First-principles data

orthorhombic BaSr₂CaO₄ (barium strontium calcium oxide) (space group Cmmm, #65), -2.4% biaxial strain in the (001) plane, other dimensions held by r²SCAN => lowest optical phonon at the zone centre (negative if imaginary) 88.24 cm⁻¹, mean electronic relative permittivity 3.707, long-wavelength refractive index (mean over directions) 1.925
tetragonal Ta-W-Mo compound Ta₂WMo₃ (space group P4/mmm, #123) by PET-OMat-S (machine-learned potential) => lowest optical phonon at the zone centre (negative if imaginary) 79.89 cm⁻¹
tetragonal Ca-Ir-Sn compound CaIrSn (space group P4/nmm, #129) by PBEsol => lowest optical phonon at the zone centre (negative if imaginary) 84.86 cm⁻¹
monoclinic PtS₂Cl₂ (space group C2/m, #12), +2.4% uniaxial strain along [010], other dimensions held by rVV10 => lowest optical phonon at the zone centre (negative if imaginary) 93.91 cm⁻¹
Ba2TlTaO6 (space group Fm-3m) by PBEsol => lowest optical phonon at the zone centre (negative if imaginary) -115.1 cm⁻¹
monoclinic InAlSe₂ (indium aluminum selenide) (space group C2/m, #12), on the lattice of InAlS2 by PET-OMAD-S (machine-learned potential) => lowest optical phonon at the zone centre (negative if imaginary) 31.39 cm⁻¹
tetragonal lutetium oxyiodide (space group P4/nmm, #129) by r2SCAN+D3(BJ) => lowest optical phonon at the zone centre (negative if imaginary) 51.97 cm⁻¹, mean lattice thermal conductivity at 300 K 5.053 W/(m K), lattice thermal conductivity across the c axis at 300 K 7.294 W/(m K), lattice thermal conductivity along the c axis at 300 K 0.570 W/(m K), mean lattice thermal conductivity at 300 K with a single isotope of each element 5.061 W/(m K)
monoclinic RhPt₂Si (rhodium platinum silicide) (space group C2/m, #12) by MACE-MPA-0 (machine-learned potential) => lowest optical phonon at the zone centre (negative if imaginary) 49.46 cm⁻¹
trigonal In₅GaAs₆ (indium gallium arsenide) (space group P31m, #157) by PBEsol => lowest optical phonon at the zone centre (negative if imaginary) 40.16 cm⁻¹, mean lattice thermal conductivity at 300 K 13.67 W/(m K), lattice thermal conductivity across the c axis at 300 K 13.36 W/(m K), lattice thermal conductivity along the c axis at 300 K 14.29 W/(m K), mean lattice thermal conductivity at 300 K with a single isotope of each element 13.70 W/(m K)
orthorhombic Zr-Ir-Cu compound ZrIrCu (space group Cmcm, #63) by PBEsol => lowest optical phonon at the zone centre (negative if imaginary) 93.37 cm⁻¹
anti-ReO3 copper(I) nitride, +1.5% biaxial strain in the (001) plane by PBEsol+U => lowest optical phonon at the zone centre (negative if imaginary) 91.62 cm⁻¹
monoclinic CdZn₃TeSe₃ (space group Pm, #6) by r²SCAN => lowest optical phonon at the zone centre (negative if imaginary) 45.40 cm⁻¹
Ca2HgGe (space group Fm-3m) by HSE06 => lowest optical phonon at the zone centre (negative if imaginary) 60.77 cm⁻¹
orthorhombic Ge₂Sn₅C (space group Pmm2, #25) by PET-OMat-S (machine-learned potential) => lowest optical phonon at the zone centre (negative if imaginary) 30.49 cm⁻¹
trigonal AgPbIrH₆ (silver lead iridium hydride) (space group P3m1, #156) by PBEsol => lowest optical phonon at the zone centre (negative if imaginary) -158.7 cm⁻¹, mean electronic relative permittivity 7.925, long-wavelength refractive index (mean over directions) 2.815, birefringence (extraordinary less ordinary index) -0.394
Sc6Sn2N (space group P-3m1) by MACE-MPA-0 (machine-learned potential) => lowest optical phonon at the zone centre (negative if imaginary) 106.5 cm⁻¹
trigonal In₅AlAs₃Bi₃ (space group P3m1, #156), -2% uniaxial strain along [11-20] by r²SCAN => lowest optical phonon at the zone centre (negative if imaginary) 18.75 cm⁻¹
rhombohedral KAg₂RhF₆ (potassium silver rhodium fluoride) (space group R3̄, #148), on the lattice of RbAg2RhF6 by PBEsol => lowest optical phonon at the zone centre (negative if imaginary) 59.85 cm⁻¹, mean electronic relative permittivity 3.093, long-wavelength refractive index (mean over directions) 1.759, birefringence (extraordinary less ordinary index) -0.001
cubic Hf₃MnO (hafnium manganese oxide) (space group Pm3̄m, #221) by MACE-MPA-0 (machine-learned potential) => lowest optical phonon at the zone centre (negative if imaginary) 79.02 cm⁻¹
monoclinic AgSr₂LaSe₄ (silver strontium lanthanum selenide) (space group P2/m, #10) by PET-OMat-S (machine-learned potential) => lowest optical phonon at the zone centre (negative if imaginary) -27.79 cm⁻¹
tetragonal indium phosphate (space group I4̄, #82) by SevenNet-0 (machine-learned potential) => lowest optical phonon at the zone centre (negative if imaginary) 97.73 cm⁻¹
monoclinic lanthanum(III) selenide (space group C2/m, #12) by PBEsol => lowest optical phonon at the zone centre (negative if imaginary) 51.28 cm⁻¹
tetragonal Be₂Mg₂OTe₃ (space group P4̄m2, #115) by HSE06 => lowest optical phonon at the zone centre (negative if imaginary) -542.0 cm⁻¹
tetragonal cesium tetrachlorozincate (space group I4/mmm, #139) by PET-OMat-S (machine-learned potential) => lowest optical phonon at the zone centre (negative if imaginary) -79.90 cm⁻¹
monoclinic GeSi₃ (space group P2/m, #10) by Tersoff (force field) => lowest optical phonon at the zone centre (negative if imaginary) 133.3 cm⁻¹
rhombohedral KLaTe₂ (potassium lanthanum telluride) (space group R3m, #160) by PBEsol => lowest optical phonon at the zone centre (negative if imaginary) 78.85 cm⁻¹, mean lattice thermal conductivity at 300 K 1.890 W/(m K), lattice thermal conductivity across the c axis at 300 K 2.324 W/(m K), lattice thermal conductivity along the c axis at 300 K 1.022 W/(m K), mean lattice thermal conductivity at 300 K with a single isotope of each element 1.909 W/(m K)
tetragonal BaMnGe (barium manganese germanide) (space group P4/nmm, #129), -1% biaxial strain in the (100) plane by PBEsol (remark: doubtful: this method may have relaxed the cell to another structure than the given one) => lowest optical phonon at the zone centre (negative if imaginary) 60.80 cm⁻¹
cubic titanium disulfide (space group Fd3̄m, #227), +4.5% shear strain between [110] and [001] by r²SCAN => lowest optical phonon at the zone centre (negative if imaginary) -75.14 cm⁻¹
orthorhombic ScAlN₂ (scandium aluminum nitride) (space group Pmc2₁, #26) by PBEsol => lowest optical phonon at the zone centre (negative if imaginary) 122.8 cm⁻¹, mean lattice thermal conductivity at 300 K 36.85 W/(m K), mean lattice thermal conductivity at 300 K with a single isotope of each element 36.86 W/(m K)
tetragonal La-Co-In compound LaCoIn₅ (space group P4/mmm, #123) by PET-OMat-S (machine-learned potential) => lowest optical phonon at the zone centre (negative if imaginary) 59.60 cm⁻¹
orthorhombic Al-Sc-In compound AlSc₂In (space group Pmmm, #47), on the lattice of MgSc2In by r²SCAN => lowest optical phonon at the zone centre (negative if imaginary) 114.5 cm⁻¹
LiCu2BiS4 (space group I-42m) by PBEsol => lowest optical phonon at the zone centre (negative if imaginary) 66.90 cm⁻¹